First-principles data

Crystal & Space group & Method & Remark & Magnetic moment per atom [Bohr magnetons per atom] & measured \\
\hline
Si$_{24}$OSe$_{47}$ & P1, triclinic & rev-vdW-DF2 & - & 0.0 & - \\
HfZrC & C2/m, monoclinic & DFT (r2SCAN) & - & 0.0 & - \\
NbCoBe & Imma & DFT-PBEsol & - & 0.0 & - \\
Cd2TeO5 & C2/c & DFT (r2SCAN) & - & 0.0 & - \\
Pd$_3$Hg & I4/mmm, tetragonal & DFT (r2SCAN) & - & 0.0 & - \\
FeZr$_{32}$Te$_{31}$ & Cm, monoclinic & DFT (r2SCAN) & - & 0.0 & - \\
VRh$_{18}$Zn$_{10}$B$_8$ & P4/mbm, tetragonal & DFT (r2SCAN) & the magnetic order is undecided & 0.0 & - \\
MnNi$_4$Zn$_3$ & P4/mmm, tetragonal & DFT (r2SCAN) & - & 0.6 & - \\
Pt$_3$P$_2$S$_8$ & P-3m1, trigonal & r²SCAN+rVV10 & - & 0.0 & - \\
NbW & Cmmm, orthorhombic & r²SCAN+rVV10 & - & 0.0 & - \\
La$_{17}$Sn$_6$RuO$_{36}$ & P1, triclinic & DFT (r2SCAN) & the magnetic order is undecided & 0.1 & - \\
LaI$_4$ & P-1, triclinic & r²SCAN+rVV10 & - & 0.0 & - \\
In$_2$TeS$_4$ & Pmma, orthorhombic & DFT (r2SCAN) & - & 0.0 & - \\
Mg$_{31}$Ru$_{32}$GeP$_{32}$ & Cm, monoclinic & DFT-PBEsol & - & 0.0 & - \\
NbRhP & Pnma & DFT (r2SCAN) & - & 0.0 & - \\
Sc$_3$Hf$_5$N$_8$ & R-3m, rhombohedral & DFT (r2SCAN) & - & 0.0 & - \\
Sr$_{16}$MgGe$_{14}$ReO$_{48}$ & Fm-3m, cubic & r²SCANh & the magnetic order is undecided & 0.0 & - \\
Mg$_3$TiO$_2$(BO$_3$)$_2$ & Pmc2$_1$, orthorhombic & DFT (r2SCAN) & - & 0.0 & - \\
Fe3Co & P4/mmm & DFT (r2SCAN) & - & 2.5 & Fe3Co (phase not stated): saturation moment per atom = 2.5 μB (approximate peak value of Fe-Co alloys near this composition) \\
zinc(II) oxide & - & hybrid DFT (HSE06) & - & 0.0 & ZnO (P63mc): saturation moment per atom = 0.0045 μB (298 K, defect-induced, 480 nm sputtered oxygen-tuned film; thicker films diamagnetic, SQUID magnetometry) \\
CuNbO$_3$ & C2, monoclinic & DFT (r2SCAN) & - & 0.0 & - \\
Rb$_2$Pb$_2$Ge$_2$O$_7$ & P-3m1, trigonal & r²SCAN+rVV10 & - & 0.0 & - \\
ZnIn$_2$GeP$_4$ & I-42m, tetragonal & DFT (r2SCAN) & - & 0.0 & - \\
Er2Ti2O7 & Fd-3m & DFT (r2SCAN) & 4f moments left out & 0.0 & - \\
CaTiPd$_6$ & P4/mmm, tetragonal & DFT (r2SCAN) & - & 0.0 & - \\
Tl$_8$Sn$_8$SbP$_7$S$_{32}$ & P1, triclinic & HSEsol & - & 0.0 & - \\
Cu$_7$Al & Fm-3m, cubic & DFT (r2SCAN) & - & 0.0 & - \\
Li$_5$Ag$_4$ & I4/mmm, tetragonal & DFT (r2SCAN) & - & 0.0 & - \\
Ca$_8$La & I4/mmm, tetragonal & DFT (r2SCAN) & - & 0.0 & - \\
In24OsAs7Te24 & Cm & r²SCAN+rVV10 & - & 0.0 & - \\
Cu2ZnSnSe2S2 & Fmm2 & DFT (r2SCAN) & - & 0.0 & - \\
Ir$_2$GaB & Cmcm, orthorhombic & DFT (r2SCAN) & - & 0.0 & - \\